Computed values

PtHg4 (Im-3m); r²SCAN; energy of formation -0.2 eV/atom; vs measured: formation enthalpy -9.1 kcal/mol
Pb2YSbO6 (C2/c); GGA-PBE; energy of formation -1.8 eV/atom
K3Cu3PN (R3m); HSEsol; energy of formation -0.2 eV/atom
Lu2O2Se (P-3m1); r2SCAN+rVV10; energy of formation -3.4 eV/atom
Mn2TlSbTe (I4mm); r²SCAN; energy of formation -0.3 eV/atom
BeMoO4 (F-43m); r²SCAN; energy of formation -2.4 eV/atom
SiHS (P64), NSP calculation; r²SCAN; energy of formation -0.3 eV/atom
rutile TiO2 (P42/mnm); r2SCAN+U; energy of formation -3.3 eV/atom; vs measured: formation enthalpy -218 kcal/mol (rutile, 298 K)